strained cells' stresses (r2SCAN+rVV10) run on CdSb2 (space group I4_122), temperature: 600, bands: hse06, carriers: electrons, doping: 19 finished: longitudinal elastic constant c_l (input to AMSET) = 57 GPa